r²SCAN gives GaAl11Mo3Ti3 (#8) (mid pair) a minimum distance between the two gallium atoms of 3.807 Å.
GGA-PBE predicts that Ga2W9Si16 (#1) (mid pair) has a minimum distance between the two gallium atoms of 3.125 Å.
GGA-PBEsol predicts that Zn16Ga2Se3S6Te9 (P1) (middle pair) has a minimum distance between the two gallium atoms of 4.507 Å.